Computed values

monoclinic zinc molybdenum oxide
functional: HSE
theoretical band gap: 3.6 eV
experiment: band gap = 3.22 eV (wolframite)

vanadium molybdenum oxide V₂MoO₇ [P2₁/c]
functional: r2SCAN+U+rVV10
theoretical band gap: 0.9 eV

Li₃Sc₄Cr₃O₆(CO₃)₆ [P1̄]
functional: HSE
theoretical band gap: 4.4 eV

Be₈Ni₈Cr₁₄UO₄₀ [P2/m]
functional: r²SCAN
theoretical band gap: 0.4 eV

LiZr2N3 [P-3m1]
functional: HSE
theoretical band gap: 2.8 eV

CuAu2GeP2 [Cc]
functional: r2SCAN+rVV10
theoretical band gap: 0.0 eV

Ac2Mn3O9 [I23]
functional: HSE
theoretical band gap: 3.1 eV

NaSrMgBiSe [P4/nmm]
functional: HSE
theoretical band gap: 1.3 eV

thallium silver fluoride TlAgF₄ [R3̄m]
functional: GW (G₀W₀@HSE06)
theoretical band gap: 3.2 eV

Hg₄PoS₃ [P4̄3m]
functional: r2SCAN+rVV10
theoretical band gap: 0.0 eV

nickel vanadium oxide NiVO₂ [R3̄m]
functional: HSE
theoretical band gap: 2.0 eV

gold ruthenium fluoride AuRuF₇ [P2₁/m]
functional: HSE06+D3
theoretical band gap: 2.1 eV